Calculated properties

IrC4N2H4Br2 (Cmmm) was studied in rVV10, where its lowest zone-center optical phonon frequency (negative if imaginary) equals 48.96 cm^-1.
Within HSE12, Cu2ZnSiSe4 (Pmn21) (at 1.5 GPa) is found to have a strong optical absorption onset E$_{onset}$ at 10 μm⁻¹ of 3.591 eV, a R(589 nm) of 22.29 %, a refractive index n (λ = 589 nm) of 2.789, an imaginary part of the refractive index at 589 nm of 0.001, a refractive index n (λ = 193 nm) of 2.665 and an imaginary part of the refractive index at 193 nm of 1.502.
VHf3S4Te4 (P3m1) was studied in GGA-PBEsol, where its magnetization M equals 0.10 Bohr magnetons per atom.
D019 Ir$_3$Mo (-0.5% biaxial strain parallel to (0001)) was studied in WC (remark: doubtful: the average over energy may be far from the value at the Fermi level itself, and can even change the other way), where its electronic DOS in a window of about ±0.2 eV centered on the Fermi energy equals 0.592 states/eV per atom.